First-principles data

At the HISS level, TiMoN (P4/nmm) shows a calculated band gap of 0.00 eV.

At the HSE06 hybrid DFT level, SnSi₃ (Pmmn, #59) (at the lattice parameters of GeSi₃) shows a calculated smallest direct gap of 0.682 eV.